Calculated properties

When Pca2₁ Hf0.5Zr0.5O2 with 3.12% Ba on cation sites, compensated by vacancies on 1.56% of O sites ((111) film at -1% biaxial strain, one quasi-random Zr16Hf15BaO63 cell) is calculated with r2SCAN+rVV10 (remark: not checked against measurements), the a-axis length is 5.247 Å, the cell length b is 5.025 Å and the c lattice parameter is 5.069 Å.
When polar orthorhombic (Pca21) Hf0.5Zr0.5O2 with Ce on 25% of the cation sites (stress-free, one quasi-random Hf12Zr12Ce8O64 cell) is calculated with DFT (LDA), the a-axis length is 5.247 Å, the cell length b is 5.113 Å and the c lattice parameter is 5.133 Å.
We ran DFT-PBEsol on layered hexagonal (held flat) GaN with Nd on 16.7% of the cation sites (stress-free, one quasi-random Ga40Nd8N48 cell) (remark: not checked against measurements) and found that its a-axis length is 3.440 Å and its c lattice parameter is 4.883 Å.
When zinc blende GaN co-doped with 25% Ca and 12.5% Ta on the cation sites (stress-free, one quasi-random Ga30Ca12Ta6N48 cell) is calculated with DFT-PBEsol (remark: not checked against measurements), the a-axis length is 4.715 Å.
When wurtzite AlN with Ga on 33.3% of the cation sites (stress-free, one quasi-random Al32Ga16N48 cell) is calculated with DFT (LDA), the a-axis length is 3.108 Å and the c lattice parameter is 5.020 Å.
We ran DFT (r2SCAN) on wurtzite-type GaN with lanthanum substituted on 16.7% of the cation sites ((0001) film at -1% biaxial strain, one quasi-random Ga40La8N48 cell) (remark: not checked against measurements) and found that its a-axis length is 3.289 Å and its c lattice parameter is 5.382 Å.
We ran DFT (r2SCAN) on Pca2₁ ZrO2 with 6.25% Ga on cation sites, compensated by vacancies on 1.56% of O sites ((001) film at +2% biaxial strain, one quasi-random Zr30Ga2O63 cell) (remark: not checked against measurements; the polar phase is strongly distorted) and found that its a-axis length is 5.386 Å, its cell length b is 5.163 Å and its c lattice parameter is 5.037 Å.
When epsilon-nickel nitride is calculated with DFT (r2SCAN), the unit cell dimension a is 4.572 Å and the unit-cell parameter c is 4.245 Å. In the lab, it shows a = 4.616, c = 4.298 Å (hexagonal).
We ran DFT (LDA) on Pca2₁ Hf0.5Zr0.5O2 with 18.8% Fe on cation sites, compensated by vacancies on 4.69% of O sites (stress-free, one quasi-random Hf13Zr13Fe6O61 cell) (remark: not checked against measurements) and found that its a-axis length is 5.148 Å, its cell length b is 4.970 Å and its c lattice parameter is 4.995 Å.
We ran DFT (r2SCAN) on N-doped Pca2₁ HfO2 with N substituting on 3.12% of the anion sublattice and compensating O vacancies on 1.56% of O sites ((111) film at +2% biaxial strain, Hf32O61N2 cell) (remark: not checked against measurements) and found that its a-axis length is 5.302 Å, its cell length b is 5.075 Å and its c lattice parameter is 5.104 Å.
When Pca2₁ HfO2 with 6.25% Sc on cation sites, compensated by vacancies on 1.56% of O sites ((001) film at -2% biaxial strain, one quasi-random Hf30Sc2O63 cell) is calculated with DFT (LDA) (remark: not checked against measurements), the a-axis length is 5.071 Å, the cell length b is 4.877 Å and the c lattice parameter is 5.080 Å.
When Pca2₁ HfO2 with 3.12% Ca on cation sites, compensated by vacancies on 1.56% of O sites ((001) film at +3% biaxial strain, one quasi-random Hf31CaO63 cell) is calculated with DFT-PBEsol (remark: not checked against measurements), the a-axis length is 5.389 Å, the cell length b is 5.172 Å and the c lattice parameter is 4.980 Å.